Relaxed structures from a DFT study of the aqueous cleavage of the Si-Si bond of Si(SiH3)(OH)2-SiH3 (a cluster model of silicon) by F⁻; 6 further explicit waters

They can include metastable forms and fragments. Learned potentials proposed many of the starting structures.

The reactants' complex (1 F, 20 H, 8 O and 3 Si atoms, charge -1, singlet), relaxed in B3LYP-D4 in a continuum of water:
32
pbc="F F F"
O -0.836 0.604 -0.943
Si 0.315 1.605 -0.297
O 1.427 0.736 0.583
Si 1.337 2.637 -2.151
Si -0.622 3.108 1.255
F -2.016 -0.995 0.659
O -3.854 0.503 1.804
O -1.109 -3.097 -0.722
O 1.12 -3.171 0.951
O 0.025 -1.023 2.38
O 2.428 -1.434 -0.658
O 0.319 -1.429 -2.536
H -1.342 -0.003 -0.315
H 1.894 -0.011 0.118
H 2.349 3.629 -1.698
H 2.023 1.625 -3
H 0.333 3.348 -2.988
H -1.315 2.373 2.349
H -1.614 3.992 0.587
H 0.432 3.966 1.862
H -3.356 1.166 2.304
H -3.159 -0.063 1.381
H -1.522 -2.363 -0.203
H -0.65 -2.627 -1.453
H 0.8 -2.486 1.585
H 0.342 -3.288 0.354
H -0.789 -1.042 1.817
H 0.588 -0.361 1.93
H 3.378 -1.608 -0.742
H 2.062 -2.144 -0.062
H -0.145 -0.67 -2.121
H 1.158 -1.476 -2.03

The products' complex (1 F, 20 H, 8 O and 3 Si atoms, charge -1, singlet), relaxed in B3LYP-D4 in a continuum of water:
32
pbc="F F F"
O -0.093 0.031 1.183
Si 0.956 1.213 1.35
O 2.132 1.275 0.2
Si 0.008 3.352 1.514
Si 0.233 1.944 -2.673
F 1.765 1.006 2.775
O 2.633 -0.999 -1.199
O -0.184 -3.92 0.807
O -2.453 -1.144 -1.887
O -0.336 -2.046 2.787
O -2.689 0.419 0.515
O 0.023 -1.68 -0.838
H -0.027 -1.01 -0.091
H 3.183 -1.618 -0.697
H -0.8 3.676 0.309
H -0.893 3.436 2.697
H 1.044 4.412 1.663
H -0.611 2.257 -3.856
H 1.197 0.88 -3.04
H 0.965 3.168 -2.267
H 2.358 0.446 -0.3
H -0.635 1.484 -1.568
H -1.043 -4.365 0.755
H -0.256 -3.312 1.588
H -2.347 -0.608 -2.686
H -1.53 -1.364 -1.6
H -0.21 -1.221 2.226
H 0.422 -2.061 3.39
H -2.726 -0.059 -0.339
H -1.742 0.319 0.793
H 1.712 -1.364 -1.137
H -0.057 -2.546 -0.376

An intermediate (1 F, 20 H, 8 O and 3 Si atoms, charge -1, singlet), relaxed in B3LYP-D4 in a continuum of water:
32
pbc="F F F"
O 0.429 -0.931 0.793
Si 1.658 0.119 0.299
O 1.36 1.166 -1.018
Si 3.604 0.384 1.634
Si 2.607 -1.536 -1.203
F 0.975 1.417 1.385
O -0.882 0.305 -2.46
O -1.529 2.443 1.403
O -3.428 -0.974 0.251
O -2.772 1.499 -0.919
O -1.201 -2.076 -1.021
O -1.75 -0.212 2.37
H -0.242 -0.599 1.441
H -0.051 0.615 -2.033
H 3.332 0.194 3.091
H 4.704 -0.566 1.289
H 4.185 1.754 1.494
H 3.88 -1.056 -1.837
H 1.771 -2.001 -2.36
H 3.009 -2.803 -0.504
H -1.001 -0.606 -2.11
H 1.073 2.053 -0.748
H -1.947 2.189 0.55
H -0.59 2.172 1.318
H -3.355 -0.087 -0.168
H -2.75 -1.503 -0.223
H -3.359 2.055 -1.453
H -2.098 1.126 -1.551
H -0.538 -1.768 -0.348
H -0.939 -2.974 -1.27
H -2.396 -0.558 1.71
H -1.759 0.756 2.201

An intermediate (1 F, 20 H, 8 O and 3 Si atoms, charge -1, singlet), relaxed in B3LYP-D4 in a continuum of water:
32
pbc="F F F"
O 0.952 0.2 0.305
Si 1.615 -0.797 -0.806
O 1.628 -0.072 -2.255
Si 3.722 -1.621 -0.222
Si 0.926 -0.968 3.321
F 0.63 -2.109 -0.91
O -2.657 0.467 -2.072
O -2.548 1.986 0.293
O -2.167 -0.367 1.712
O 0.093 2.737 -0.191
O -0.274 1.685 -2.753
O -2.231 -1.79 -0.633
H 0.834 -0.14 1.271
H -3.413 0.364 -2.67
H 3.616 -2.36 1.063
H 4.239 -2.539 -1.269
H 4.673 -0.492 -0.052
H 0.914 -2.478 3.507
H 0.216 -0.586 4.612
H 2.355 -0.71 3.778
H -2.531 -0.414 -1.628
H 0.896 0.582 -2.492
H -1.653 2.38 0.197
H -2.699 1.537 -0.568
H -1.239 -0.402 2.033
H -2.262 0.521 1.287
H 0.506 1.88 0.075
H 0.663 3.437 0.16
H -1.139 1.236 -2.598
H -0.149 2.241 -1.953
H -1.31 -2.059 -0.792
H -2.206 -1.348 0.254
